Within r2SCAN on r2SCAN+rVV10 geometries, a surface Ta atom (bonded to H and 10 Ta; level with the adsorbate-free surface's top heavy atom; one of 4 alike) beside reacted PH3 (split into P (on Ta) and 3 × H (on Ta)) on pristine tantalum (110) substrate (adsorbate coverage of 0.81 per nm²) (remark: other products may be lower) is found to have an initial-state Bader charge of Ta (no core hole) of 0.06 e, a Bader charge on Ta in the core-hole state, including the charge of the hole of -0.64 e and a highest minus lowest initial-state Ta 4f7/2 core-level shift (CLS) among like atoms of 0.19 eV. Within r2SCAN on r2SCAN+rVV10 geometries, a Ta atom (bonded to 5 F and H) of intact adsorbed TaF5 on Si(111) with a full monolayer of H, one bound to each top Si atom (adsorbate coverage of 0.87 per nm²) (remark: less sure, as electrons probably drifted into a level that the hole pulls down) is found to have a Bader charge on Ta in the core-hole state, including the charge of the hole of 3.02 e and an extra electrons in the adsorbate's Bader volumes with the core hole relative to the ground state (overestimate of charge transfer) of 0.22.